DFT results

crystal & system & method & remark & log10 of the reaction probability per collision from the gas (300 °C, if the layer doesn't block it) \\
\hline
reaction Co(tmeda)Cl2* → Co(CH3N(CH2)CH2CH2N(CH3)CH3)Cl2* + H* on Si-terminated CoSi2(111) precovered with 8.1 Cl per nm² & 1.49 nm² cell, tmeda: tetramethylethylenediamine & harmonic transition-state theory on r2SCAN+rVV10//rev-vdW-DF2 & the same calculation in rev-vdW-DF2 missed its lab check on clean surfaces' barriers; the barrier may be far too high, as the path may not begin at the reactant's lowest pose; the surface itself rearranges; may be too fast, as any rise to the separated fragments isn't counted & -23.3 \\